{"compound": "cubic Cs2TiCl6", "space_group": "No. 225", "method": "Boltzmann transport at a constant relaxation time (r2SCAN's bands fitted to HSE06's, with spin-orbit coupling)", "conductivity mass with 10²¹ holes per cm³ at 600 K [mₑ]": 3.18, "Seebeck coefficient with 10²¹ holes per cm³ at 600 K from the bands alone [μV/K]": 216, "ratio of the best axis's peak power factor with electrons at 600 K to the worst axis's at that doping": 1.0, "ratio of the best axis's peak power factor with holes at 600 K to the worst axis's at that doping": 1.0, "complexity factor with 10²¹ electrons per cm³ at 600 K": 0.5, "complexity factor with 10²¹ holes per cm³ at 600 K": 2.3}
{"compound": "tetragonal Cs2Cu2TiSe4", "space_group": "No. 132", "method": "Boltzmann transport at a constant relaxation time (r2SCAN's bands fitted to HSE06's, with spin-orbit coupling)", "conductivity mass with 10²¹ holes per cm³ at 600 K [mₑ]": 2.57, "Seebeck coefficient with 10²¹ holes per cm³ at 600 K from the bands alone [μV/K]": 143, "ratio of the best axis's peak power factor with electrons at 600 K to the worst axis's at that doping": 5.2, "ratio of the best axis's peak power factor with holes at 600 K to the worst axis's at that doping": 1.6, "complexity factor with 10²¹ electrons per cm³ at 600 K": 0.3, "complexity factor with 10²¹ holes per cm³ at 600 K": 1.2}